| Compound | Space group | Method | Spin-fluctuation repulsion parameter μₛ |
|---|---|---|---|
| tetragonal Ti3Ge | I-4 | DFT (LDA) | 0.49 |
| trigonal Sn2Sc6O | P-3m1 | DFT (LDA) | 2.2 |